Calculated properties

Calculations on an O atom (bonded to 2 In and 1 Ga; 2.53 Å from the defect) at an O vacancy holding two H (charge +2; as one H on metal and a hydroxyl; the missing O was bonded to 2 In, 1 Ga and 1 Zn; nearest metals Ga at 1.7 Å, Zn at 2.2 Å, In at 2.3 Å, In at 2.3 Å and In at 3.7 Å) in amorphous phase of InGaZnO4 (270 K/ps quench) with r²SCAN (remark: such values missed their lab check; a learned potential made the glass) yield a NQCC C_Q for ¹⁷O of 6.63 MHz and a quadrupolar asymmetry parameter η_Q of 0.14.

With LAK on r2SCAN geometries, we obtain for an O atom (bonded to 3 In and 1 Zn; 3.14 Å from the defect) at interstitial H (charge -1; as a hydroxyl; nearest metals Zn at 2.4 Å, Ga at 2.5 Å, In at 2.5 Å, In at 3.0 Å and Ga at 3.2 Å) in amorphous In-Ga-Zn-O (In:Ga:Zn = 2:2:1) (remark: such values missed their lab check; a learned potential made the glass; it may ionize in a larger cell; metals trap two of the electrons, and in HSE06 such forms are almost never as stable as charge +1) a NQCC C_Q for ¹⁷O of 1.10 MHz.

With LAK on r2SCAN geometries, we obtain for an O atom (bonded to 1 In and 2 Zn; 3.59 Å from the defect) at interstitial H (charge +1; as a hydroxyl; nearest metals Ga at 2.4 Å, Zn at 2.6 Å, In at 2.6 Å, Ga at 3.1 Å and Ga at 3.5 Å) in amorphous In-Ga-Zn-O (In:Ga:Zn = 1:1:4) (remark: such values missed their lab check; a learned potential made the glass) a NQCC C_Q for ¹⁷O of 4.10 MHz.

Calculations on an O atom (bonded to 1 In, 2 Ga and 1 Zn at 1.83 to 2.43 Å) in amorphous In-Ga-Zn oxide (In:Ga:Zn = 1:3:2) (defect-free, quenched sample 4) with r²SCAN (remark: such values missed their lab check; a learned potential made the glass) yield a NQCC C_Q for ¹⁷O of -3.00 MHz and a quadrupolar asymmetry parameter η_Q of 0.86.